First-principles data

HISS predicts that O_i near the m-HfO2(001)/a-SiO2 interface (0.3 Å into the monoclinic HfO2 from interface 2, bonded to 2 O at charge +2, bonded to 2 Hf + 1 Si at charge -2) (remark: one site in one model; the defect moves or rebonds away from this site; its depth differs with its charge; the same calculation in HSE06 missed its lab check) has a defect level (+2/+1) measured from the valence band edge of monoclinic HfO2 of 1.07 eV and a defect level (+1/0) measured from the valence band edge of monoclinic HfO2 of 2.42 eV.